Computed values

Formula, Space group, System, Theory, Remark, Result
tetragonal WMnPd14, #123, -, r²SCAN+rVV10, -, density of states within about 0.4 eV of the Fermi level 0.957 states/eV per atom; spin polarisation near the Fermi level -2.51 %; largest spin moment on one atom 4.215 μB
trigonal Ti4Sn2CP, #164, "silicon-for-carbon substitution (Si_C), on 1 of 4 sublattice sites", PET-OMat-S (machine-learned potential), -, substitution energy 1.6 eV
orthorhombic TiSi3C4, #38, "hafnium-for-titanium substitution (Hf_Ti), on 1 of 6 sublattice sites", PBE0-1/3, doubtful: the cell isn't fully relaxed, calculated widest gap near the Fermi level 3.577 eV; calculated gap between filled and empty levels 3.577 eV
rhombohedral Sc4RhPdGa2, #166, "yttrium-for-scandium substitution (Y_Sc) (next to 4 Ga, 3 Pd and 1 Rh), on 1 of 16 sublattice sites", r²SCAN+SOC, doubtful: it includes the strain energy of another functional's geometry, substitution energy 0.2 eV
monoclinic ordered GaSe0.5S0.5, #8, "neutral antisite gallium on the selenium sublattice (Ga_Se) (site 2 of 3), 36-site supercell", HSE06+D3(BJ), -, calculated widest gap near the Fermi level 1.075 eV; calculated gap between filled and empty levels 0.000 eV
monoclinic CaHOAt, #12, -, PET-MAD-S 1.6 (machine-learned potential), without LO-TO splitting, highest zone-center phonon 3657 cm⁻¹
monoclinic Co2NiPt3Si6, #6, -, r2SCAN, -, formation energy -0.5 eV per atom
monoclinic Rb2ZrCl2I4, #12, "niobium-for-zirconium substitution (Nb_Zr), on 1 of 4 sublattice sites", r²SCAN+D3(BJ), doubtful: it includes the strain energy of another functional's geometry, substitution energy 2.8 eV